When tetragonal TiNb5W2Co4 (I4/mmm) is calculated with r²SCAN+rVV10 (remark: doubtful: it includes the strain energy of another functional's geometry), the E_mix (ref. Ti3WCo2 and Nb3WCo2, both P4/mmm) is -11.53 meV atom⁻¹. We ran r²SCAN+rVV10 on tetragonal TiNb2WCo2 (I4mm) (remark: doubtful: it includes the strain energy of another functional's geometry) and found that its E_mix (ref. Ti3WCo2 and Nb3WCo2, both P4/mmm) is 96.93 meV atom⁻¹.